First-principles data

Calculations on AuGa2Ti in P4/mmm with MACE-MPA-0 (machine-learned potential) (remark: without LO-TO splitting) yield an ω_max(Γ) of 192 cm⁻¹.
Calculations on GeIrTi in P-6m2 (under uniaxial strain of -0.75% in the [0001] direction) with r²SCAN (remark: without LO-TO splitting) yield an ω_max(Γ) of 260 cm⁻¹.
With DFT-LDA, we obtain for RbAlPH in P63mc (remark: without LO-TO splitting) an ω_max(Γ) of 1684 cm⁻¹.
With HISS, we obtain for InPbSb2 in R-3m (remark: without LO-TO splitting) an ω_max(Γ) of 108 cm⁻¹.